Calculated properties

α-Al$_2$O$_3$ (surface orientation (1-102), no adsorbates), ordered monolayer of C6H6O (R-OH → RO* + H*, R = phenyl, H* on a surface anion), Γ = 4.11 molecules nm⁻², 2/cell | BEEF-vdW on rev-vdW-DF2 geometries (remark: this kind of calculation missed its lab check; such changes were mostly too negative) | work function change upon coating (vacuum level shift, no band bending) -0.10 eV
interstitial Ag in amorphous Si$_2$N$_2$O, q = +1, E$_F$ = E$_g$/2 above the VBM, average of the lowest-energy sites of all cells | r2SCAN+rVV10 on r2SCAN geometries (remark: not checked against measurements; a learned potential made the glass; the guest binds to a flaw of the glass in some cells) | heat of solution relative to bulk Ag 1.51 eV | E$_{sol}$ (ref. free Ag atom) -1.66 eV
cobalt thermal ALD on the Co(0001) surface by alternating CoH(PF$_3$)$_4$ and HCHO pulses, doses: 10 Pa for 2 s then 100 Pa for 10 s, with 5 s purges | a mean-field microkinetic model on RPBE//rev-vdW-DF2 (worse than guessing on published processes) (remark: this model missed its lab check; saturation is unsure, as dense layers rebuild the surface; no growth of Co, with solid C favoured; that may be false, as this functional puts deposition too far uphill) | net Co deposition per ALD cycle at 300 °C 0.00 atoms/nm² | net Co deposition per ALD cycle at 400 °C 0.00 atoms/nm²
amorphous indium gallium zinc oxide with an atomic ratio of In:Ga:Zn = 2:1:3, O atom (bonded to 1 In, 1 Ga and 1 Zn; 2.98 Å from the defect) (the lower in shift of 2 such) at an O vacancy (charge 0; the missing O was bonded to 3 In and 1 Zn; nearest metals Zn at 1.9 Å, In at 1.9 Å, In at 2.1 Å, In at 2.3 Å and Ga at 3.3 Å) | r²SCAN (remark: not checked against measurements; a learned potential made the glass; with the core hole its sign may differ) | initial-state chemical shift of the O 1s binding energy from its mean in the defect-free film -0.04 eV | initial-state contribution to the O 1s binding energy shift, referenced to the same atom with no defect present 0.01 eV